With DFT-PBEsol, we obtain for hexagonal tungsten carbide in P-6m2, no. 187 ((0001)-plane biaxial strain: -4.5%) an out-of-plane strain normal to (0001) of 1.926 %.
Calculations on MgZn2S2Se in P3m1 (-1.5% biaxial strain in the (0001) plane) with DFT-PBE yield an out-of-plane strain normal to (0001) of 1.012 %.
Calculations on Na$_2$OsO$_4$ in P-62m, no. 189 ((0001)-plane biaxial strain: -2.4%) with DFT-PBE yield an out-of-plane strain normal to (0001) of 0.799 %.
Calculations on AlB3N2P2 in P3m1 (-1.2% biaxial strain in the (0001) plane) with r2SCAN+D3(BJ) yield an out-of-plane strain normal to (0001) of -0.014 %.
With PBE+D3(BJ), we obtain for TaWS3Se in P3m1 (+1% biaxial strain in the (0001) plane) an out-of-plane strain normal to (0001) of -0.256 %.
Calculations on YbCrMnBi2 in P3m1 (+1% biaxial strain in the (0001) plane) with DFT-PBE yield an out-of-plane strain normal to (0001) of -0.977 %.
With DFT-PBE, we obtain for Ga$_3$AlO$_6$ in R3, no. 146 ((0001)-plane biaxial strain: +1.5%) an out-of-plane strain normal to (0001) of -0.943 %.
Calculations on Ti$_8$C$_5$ in R-3m, no. 166 ((0001)-plane biaxial strain: +1.5%) with DFT-PBEsol yield an out-of-plane strain normal to (0001) of -0.833 %.
With DFT-PBEsol, we obtain for HfTi$_4$N$_5$ in R-3m, no. 166 ((0001)-plane biaxial strain: +2%) an out-of-plane strain normal to (0001) of -1.482 %.
With r2SCAN+D3(BJ), we obtain for TiSnTaS6 in P3m1 (+2% biaxial strain in the (0001) plane) an out-of-plane strain normal to (0001) of -1.090 %.
Calculations on BaSr3F8 in R-3m (+1% biaxial strain in the (0001) plane) with DFT-PBEsol yield an out-of-plane strain normal to (0001) of -0.887 %.
Calculations on Pt$_3$TeSe$_5$ in P3m1, no. 156 ((0001)-plane biaxial strain: +0.8%) with r2SCAN+D3(BJ) yield an out-of-plane strain normal to (0001) of -1.780 %.